DFT results

At the DFT-r2SCAN level, Al on Hf's site next to N on O's site in HfO2 [Pca21] (charge +3, at a 3-fold site of O, C1 symmetry, local vibrational mode: the 2nd highest of 2, an asymmetric O-N-O stretch) (remark: its lab check passed, but had no case like this) shows a harmonic ¹⁴N → ¹⁵N isotope shift for the defect N atom of -18.6 1/cm.